{"compound": "adsorbed Al(CH₃)₃ on Mo(321)", "method": "rev-vdW-DF2", "remark": "this method missed its lab check on binding energies; some starts fell apart, so it may be short-lived", "adsorption free energy in the harmonic approximation at 200 °C and 10 Pa [eV]": -1.10, "adsorption free energy in the harmonic approximation at 300 °C and 10 Pa [eV]": -0.82, "adsorption free energy in the harmonic approximation at 400 °C and 10 Pa [eV]": -0.54}
{"compound": "a free-standing (111) film of 5 cation layers cut from cubic (fluorite, Fm-3m) CeO2", "system": "with 7 H2O taken up on each face per 51 Å² cell", "method": "r²SCAN on r²SCAN+rVV10 geometries", "remark": "the same calculation in r2SCAN+rVV10 missed its lab check", "specific surface energy (mean of both faces, relative to the crystal and free H2O at 0 K) [J m⁻²]": -0.70, "E_ads per H₂O on the clean slab (negative if exothermic) [eV]": -0.701}
{"compound": "amorphous InGaZnO4 (cooled at 270 K/ps)", "system": "defect-free, quenched sample 1", "method": "LAK ΔSCF on r²SCAN geometries", "remark": "such values missed their lab check; a learned potential made the glass", "change in the mean O 1s − In 3d binding energy difference relative to crystalline In₂O₃ [eV]": 0.12, "avg. O 1s − Ga 2p BE separation shift (sample minus β-Ga₂O₃ crystal) [eV]": -0.23, "change in the mean O 1s − Zn 2p binding energy difference relative to crystalline ZnO [eV]": -0.36}
{"compound": "SiOCH, modeled as methylated amorphous SiO₂ with 2.8 Si-CH₃ and 1.4 OH per nm²", "system": "reaction O-H* + MoO2Cl2 → O-MoO2Cl* + HCl at a full inhibitor layer of bis(dimethylamino)dimethylsilane (bound by SiMe2(NMe2)2 + H* → SiC4H12N* + C2H7N; 0.7 per nm²), 1.45 nm² supercell, gas pressure 10 Pa", "method": "transition-state theory on HSE06-D3(BJ)//r²SCAN+rVV10", "remark": "not checked against measurements; one patch of a glass that a learned potential made; the slab may have a lower form; with estimated vibrations", "activation energy for reaction out of the adsorbed state from the Arrhenius equation at 400 °C [eV]": 1.06, "log10 of the forward rate constant from the adsorbed state (s⁻¹) at 400 °C": 4.6, "log10 k_r (reverse reaction, k_r in s⁻¹) at 400 °C": 8.0, "activation energy from the local Arrhenius slope for gaseous product desorption at 400 °C [eV]": 0.28, "log10 of the first-order rate constant for desorption of the gaseous product in s⁻¹ at 400 °C": 12.8, "decadic logarithm of the reaction probability per incident molecule at 400 °C": -7.9}
{"compound": "Al(C₂H₅)I₂* on Al-terminated Al₃Ti(110)", "method": "detailed balance with unit sticking on optB88-vdW//rev-vdW-DF2", "remark": "the same calculation in rev-vdW-DF2 missed its lab check on binding energies", "log10 of the desorption rate constant in s⁻¹ at 200 °C": -3.3, "log10 of the desorption rate constant in s⁻¹ at 300 °C": 0.4, "log10 of the desorption rate constant in s⁻¹ at 400 °C": 2.9}
{"compound": "clean (0001) surface of ruthenium", "system": "reaction RuO4 → RuO3* + O* at a full inhibitor layer of butanal (bound by butanal → C4H7O* + ½ H2; 3.8 per nm²), less one molecule per cell,, 1.57 nm² supercell, gas pressure 10 Pa", "method": "transition-state theory on rev-vdW-DF2//r²SCAN+rVV10", "remark": "not checked against measurements; from a constrained structure, not a true saddle; its electronic state is in doubt; the inhibitors move aside, over an unknown barrier; the product can fall back, so it assumes a further step that takes 1 s; with estimated vibrations", "log₁₀ of the net reaction rate per surface site (s⁻¹) at 150 °C, side reactions ignored": 1.9, "log₁₀ of the net reaction rate per surface site (s⁻¹) at 250 °C, side reactions ignored": 1.6, "log₁₀ of the net reaction rate per surface site (s⁻¹) at 350 °C, side reactions ignored": 1.4}
{"compound": "polar o-phase (Pca21) Hf₀.₅Zr₀.₅O₂ (100) film with 2 layers of metal ions and vacuum on both sides", "system": "clean slab, polar axis along c, alternating Hf/Zr layers, in-plane lattice constants optimized, areas and face polarity labels taken from the as-cut slab", "method": "r²SCAN+rVV10", "remark": "not checked against measurements; the film left that phase as it relaxed, and what it became depends on the search", "average bond length d_avg of O coordinated to 2 metal atoms at the surface with negative polarization charge [Å]": 1.95, "mean net atomic charge from Bader analysis for oxygen bonded to 2 cations on the face at the negative end of the polarisation [e]": -1.22, "average bond length d_avg of O coordinated to 4 metal atoms at the surface with negative polarization charge [Å]": 2.22, "mean net atomic charge from Bader analysis for oxygen bonded to 4 cations on the face at the negative end of the polarisation [e]": -1.38}
{"compound": "bare Mo(110) vs. AlN(0001) with every outermost Al atom capped, NH₂:NH₃ = 3:1", "system": "initial uptake of bis(tert-butylimido)bis(dimethylamido)molybdenum with no inhibitor, P_prec = 10 Pa", "method": "transition-state theory on r²SCAN+rVV10 (no better than guessing on published processes)", "remark": "this method missed its lab check on sticking probabilities; first steps on ideal surfaces, not a film's selectivity; this approach missed its lab check on selectivity; uptake on AlN may be too low; uptake on Mo(110) may be too high", "log10 of the uptake selectivity for Mo(110) over AlN (ratio of rates) at 150 °C": 13.9, "log10 of the uptake selectivity for Mo(110) over AlN (ratio of rates) at 250 °C": 13.1, "log10 of the uptake selectivity for Mo(110) over AlN (ratio of rates) at 350 °C": 12.5}
{"compound": "H–Si(110) (one Si–H bond per surface Si)", "system": "band of the bend of SiH bonded to three Si (6 modes per cell) at the reacting site before the step Si-H* + SiMe3(NMe2) → Si-SiMe3* + HNMe2, cell area 1.3 nm²", "method": "PBEsol", "harmonic vibrational frequency (intensity-weighted average) [1/cm]": 587}
{"compound": "polar o-phase (Pca21) HfO₂ (111) film with 2 layers of metal ions and vacuum on both sides", "system": "polar axis [001], (1×2) surface cell of 90 Å², 1 O²⁻ per cell transferred from the P− to the P+ surface, signs refer to the as-cut polarization", "method": "r²SCAN+rVV10", "remark": "not checked against measurements; the film left that phase as it relaxed, and what it became depends on the search", "mean cation–anion bond length in cation layer 1 (numbered from the positively polarized face) [Å]": 2.071, "mean cation–anion bond length in cation layer 2 (numbered from the positively polarized face) [Å]": 2.078}
{"compound": "electron-induced heterolytic cleavage SiBr₂I → SiBr₂⁺ + I⁻ in the gas phase", "method": "CCSD(T)//ωB97X-D3(BJ)", "remark": "not checked against measurements", "thermochemical threshold E_th(0 K) [eV]": 7.67}
{"compound": "amorphous TiO2 with 4.1 OH per nm²", "system": "reaction O-H* + MoO2Cl2 → O-MoO2Cl* + HCl at a full inhibitor layer of 3-hexyne (bound by hexyne + H* → C6H11*; 2.7 per nm²), 1.46 nm² cell", "method": "r²SCAN+rVV10", "remark": "not checked against measurements; one patch of a glass that a learned potential made; the separated products may be too high", "energy of the separated products relative to the separated reactants [eV]": 0.04}
{"compound": "P–Cd pair (neutral atoms, isolated)", "system": "zero of energy at infinitely separated atoms, lowest electronic state obtained", "method": "scalar-relativistic MP2", "remark": "not checked against measurements", "V(r = 1.3 Å) [eV]": 30.10, "V(r = 1.4 Å) [eV]": 20.09, "V(r = 1.5 Å) [eV]": 13.22, "V(r = 1.6 Å) [eV]": 8.639, "V(r = 1.8 Å) [eV]": 3.557, "V(r = 2 Å) [eV]": 1.344}
{"compound": "beta-Si₃N₄ (0001) surface, 6.0 NH₂/nm² + 6.0 NH/nm²", "system": "reaction Hf-N-H* + WF6 → Hf-N-WF5* + HF (next cycle's ligand exchange; following N-H* + HfCl4 → N-HfCl3* + HCl and then N-HfCl3* + NH3 → N-HfCl2(NH2)* + HCl and then N-HfCl2(NH2)* + NH3 → N-HfCl(NH2)2* + HCl and then N-HfCl(NH2)2* + NH3 → N-Hf(NH2)3* + HCl; the grafted Hf is bonded to one N and two NH2 of the surface), 1.50 nm² surface cell", "method": "r²SCAN+rVV10", "remark": "not checked against measurements; other bonds change too", "overall reaction energy, from separated reactants to separated products [eV]": -1.68, "E(adsorbed products) − E(separated reactants), before desorption [eV]": -2.13, "E_des of the gaseous product [eV]": 0.45}
{"compound": "I⁺ + Zn + 2e⁻ channel in the electron ionization of gas-phase ZnI", "method": "ωB97M-V//ωB97X-D3(BJ)", "remark": "not checked against measurements", "thermochemical threshold E_th(0 K) [eV]": 11.30}
{"compound": "bare Co(0001)", "system": "reaction Ru(EtCp)2 → C14H17Ru* + H* (by C-H scission; Ru(EtCp)2 = bis(ethylcyclopentadienyl)ruthenium) at a full inhibitor layer of acetylacetone (enol) (bound by Hacac → C5H7O2* + ½ H2; 2.7 per nm²), less one molecule per cell,, 1.47 nm² cell, gas at 10 Pa", "method": "transition-state theory on optB88-vdW//r²SCAN+rVV10", "remark": "not checked against measurements; an unconfirmed saddle; the inhibitors move aside, over an unknown barrier; with estimated vibrations", "activation energy for reaction out of the adsorbed state from the Arrhenius equation at 250 °C [eV]": 0.61, "log10 of the forward rate constant from the adsorbed state (s⁻¹) at 250 °C": 7.2, "log10 k_r (reverse reaction, k_r in s⁻¹) at 250 °C": 8.7, "decadic logarithm of the reaction probability per incident molecule at 250 °C": -1.1}
{"compound": "the reaction Mo(N(CH3)2)4* → Mo(CH3NCH2)(N(CH3)2)3* + H* on Si-terminated tetragonal MoSi2(112)", "method": "RPBE//rev-vdW-DF2", "remark": "the reactant is unbound in this method, so this means little", "E_a from the adsorbed reactant [eV]": 1.28}
{"compound": "hydroxylated α-Al2O3(0001), with 15.3 bridging OH per nm²", "system": "ordered monolayer of the aminosilane C12H29NSi (O-H* + R-SiMe2(NMe2) → O-SiMe2R* + HNMe2, R = octyl), 3.41 molecules per nm², 2 per cell", "method": "r²SCAN+rVV10 on rev-vdW-DF2 geometries", "remark": "not checked against measurements", "SAM formation energy per molecule vs the unfunctionalized surface and gas-phase precursor (negative if exothermic) [eV]": -0.02}
{"compound": "β-Ga₂O₃", "space_group": "C2/m, monoclinic", "system": "interstitial nitrogen, charge +1, spin 1, about Cs symmetry, nucleus: Ga with 5 O at 1.91 to 2.09 Å and 1 N at 2.04 Å, 2.04 Å from the atom with the most spin, mean of 2 alike", "method": "DD-PBE0 on HSE06 geometries", "remark": "the sign means little, as η is near 1", "e²qQ/h for ⁶⁹Ga [MHz]": 9.50}